Crystal & Symmetry & Method & DOS(E$_{F}$) [per eV per atom] \\
\hline
CsCuPaS4 & P21/m & r2SCAN+rVV10 & 0.12 \\